Calculated properties

- YInGa2S6 [C2/c]: r²SCAN mean Bader charge (Y) 2.07 e, mean Bader charge (In) 1.48 e, mean Bader charge (Ga) 1.36 e, mean Bader charge (S) -1.05 e
- Ca2Au4Zn3In [P-4m2]: r²SCAN mean Bader charge (Ca) 1.48 e, mean Bader charge (Au) -1.02 e, mean Bader charge (Zn) 0.24 e, mean Bader charge (In) 0.41 e
- U4Tc7Si6 [Im-3m]: r²SCAN mean Bader charge (U) 1.35 e, mean Bader charge (Tc) -0.40 e, mean Bader charge (Si) -0.43 e
- Rb2CeSb2O6 [C2/m]: r2SCAN+rVV10 mean Bader charge (Rb) 0.83 e, mean Bader charge (Ce) 2.44 e, mean Bader charge (Sb) 1.79 e, mean Bader charge (O) -1.28 e
- Y3Co2Pt [P4/mmm]: r²SCAN mean Bader charge (Y) 1.53 e, mean Bader charge (Co) -1.41 e, mean Bader charge (Pt) -1.78 e
- BiMnSbO6 [P42nm]: r2SCAN+U mean Bader charge (Bi) 2.46 e, mean Bader charge (Mn) 1.76 e, mean Bader charge (Sb) 3.03 e, mean Bader charge (O) -1.21 e
- Cu3MnV4O14 [P1]: r2SCAN+U mean Bader charge (Cu) 1.31 e, mean Bader charge (Mn) 1.64 e, mean Bader charge (V) 2.31 e, mean Bader charge (O) -1.06 e
- Ba8AgSn2 [C2/m]: r²SCAN mean Bader charge (Ba) 0.81 e, mean Bader charge (Ag) -2.02 e, mean Bader charge (Sn) -2.24 e
- Ca3Pd9GeB2 [P-3m1]: r²SCAN mean Bader charge (Ca) 1.42 e, mean Bader charge (Pd) -0.49 e, mean Bader charge (Ge) -0.01 e, mean Bader charge (B) 0.10 e
- CaFeRuAs2 [I-4m2]: r²SCAN mean Bader charge (Ca) 1.45 e, mean Bader charge (Fe) 0.53 e, mean Bader charge (Ru) -0.32 e, mean Bader charge (As) -0.83 e
- La4Sb3 [I-43d]: r2SCAN+rVV10 mean Bader charge (La) 1.32 e, mean Bader charge (Sb) -1.76 e
- Yb2BeSi2O7 [P-421m]: r²SCAN mean Bader charge (Yb) 1.66 e, mean Bader charge (Be) 1.77 e, mean Bader charge (Si) 3.30 e, mean Bader charge (O) -1.67 e
- Ba3GaSe4Cl [Pnma]: r2SCAN+rVV10 mean Bader charge (Ba) 1.50 e, mean Bader charge (Ga) 1.05 e, mean Bader charge (Se) -1.17 e, mean Bader charge (Cl) -0.85 e
- CsBaInF6 [Imma]: r²SCAN mean Bader charge (Cs) 0.94 e, mean Bader charge (Ba) 1.73 e, mean Bader charge (In) 2.17 e, mean Bader charge (F) -0.81 e
- Mg4Cu2In5 [P2/m]: r²SCAN mean Bader charge (Mg) 1.54 e, mean Bader charge (Cu) -1.33 e, mean Bader charge (In) -0.70 e
- ordered K0.5Na0.5PbAs [P3m1]: r2SCAN+rVV10 mean Bader charge (K) 0.74 e, mean Bader charge (Na) 0.83 e, mean Bader charge (Pb) 0.20 e, mean Bader charge (As) -0.99 e
- GaSiPS [P3m1]: r2SCAN+rVV10 mean Bader charge (Ga) 0.93 e, mean Bader charge (Si) 1.43 e, mean Bader charge (P) -1.48 e, mean Bader charge (S) -0.88 e
- C15H14O5 [P21]: r2SCAN+rVV10 mean Bader charge (C) 0.32 e, mean Bader charge (H) 0.08 e, mean Bader charge (O) -1.18 e
- Hf2TiC3 [P-3m1]: r²SCAN mean Bader charge (Hf) 2.04 e, mean Bader charge (Ti) 1.81 e, mean Bader charge (C) -1.97 e
- RbGaCr2O8 [C2/m]: r²SCAN mean Bader charge (Rb) 0.91 e, mean Bader charge (Ga) 2.10 e, mean Bader charge (Cr) 2.22 e, mean Bader charge (O) -0.93 e
- Ti2Te3 [C2/m]: r²SCAN mean Bader charge (Ti) 1.39 e, mean Bader charge (Te) -0.93 e
- CaCuSi [P-6m2]: r²SCAN mean Bader charge (Ca) 1.42 e, mean Bader charge (Cu) -0.66 e, mean Bader charge (Si) -0.76 e
- Sr3CrN3 [P63/m]: r²SCAN mean Bader charge (Sr) 1.38 e, mean Bader charge (Cr) 1.07 e, mean Bader charge (N) -1.63 e
- SrYAl6 [Pmm2]: r²SCAN mean Bader charge (Sr) 1.23 e, mean Bader charge (Y) 1.46 e, mean Bader charge (Al) -0.45 e